With DFT (PBE), we obtain for Mg₄Sb₂BrCl in P2/m, No. 10 (remark: doubtful: the cells may differ in a second way, such as a distortion that only some of them made, so their differences needn't come from the stated change) a mean distance from the Sb site to its 6 nearest neighbours of 2.872 Å.

Calculations on Y₂Sc₃InSb₆ (yttrium scandium indium antimonide) in Cm, No. 8 with DFT (PBE) yield a mean distance from the Sb site to its 6 nearest neighbours of 3.034 Å.

With DFT (PBEsol), we obtain for Sb₂S₅ in C2/m, No. 12 a mean distance from the Sb site to its 6 nearest neighbours of 2.719 Å.

With DFT (PBEsol), we obtain for TaNbSb₂ (tantalum niobium antimonide) in Pc, No. 7 a mean distance from the Sb site to its 6 nearest neighbours of 2.781 Å.